Simulation summary

[r2SCAN+rVV10] CeTl2Se3 [P21/m]: G = 15 GPa, tensile modulus = 39 GPa
[DFT (r2SCAN)] Mn4Al11 [P-1]: G = 79 GPa, tensile modulus = 185 GPa
[r2SCAN+rVV10] ordered ZnSnSb1.5P0.5 [C2]: G = 30 GPa, tensile modulus = 77 GPa
[DFT (r2SCAN)] phenacite-type lithium molybdate: G = 18 GPa, tensile modulus = 48 GPa
[DFT (r2SCAN)] SrMg4Pd [Pmma]: G = 19 GPa, tensile modulus = 49 GPa
[r2SCAN+D4] BiSb2Te3 [P-3m1]: G = 19 GPa, tensile modulus = 48 GPa
[DFT (r2SCAN)] Nb3C [Pmmn]: G = 91 GPa, tensile modulus = 238 GPa
[DFT (r2SCAN)] Nb3CoS6 [P6322]: G = 62 GPa, tensile modulus = 151 GPa
[r2SCAN+U] Ni6O7 [P-1]: G = 93 GPa, tensile modulus = 237 GPa
[DFT (r2SCAN)] Y3CBi [Cmmm]: G = 46 GPa, tensile modulus = 113 GPa
[DFT (r2SCAN)] monoclinic barium bismuthate [C2/m]: G = 46 GPa, tensile modulus = 123 GPa
[DFT (r2SCAN)] Ca2Na5 [R-3m]: G = 5 GPa, tensile modulus = 12 GPa
[r2SCAN+rVV10] Sc3SbTe3 [I4132]: G = 32 GPa, tensile modulus = 79 GPa
[DFT (LDA)] NiInSb [F-43m]: G = 39 GPa, tensile modulus = 103 GPa
[r2SCAN+rVV10] ordered HgTe0.25S0.75 [R3m]: G = 11 GPa, tensile modulus = 31 GPa
[DFT (r2SCAN)] Ni3Sn7 [Im-3m]: G = 17 GPa, tensile modulus = 47 GPa